| formula | symmetry | functional | unscreened plasma energy of the conduction electrons [eV] | smallest principal Drude plasma energy ħω_p [eV] | first (lowest) plasmon energy [eV] | Q_LSP (−ε′/ε″) at 633 nm | percentage of solar radiation absorbed by an opaque slab [%] | visible light transmission (VLT) through a 10 nm film [%] |
|---|---|---|---|---|---|---|---|---|
| BaIn3Bi4 | C2/m | r²SCAN+rVV10 | 4.16 | 3.35 | 10.56 | 0.43 | 33 | 19 |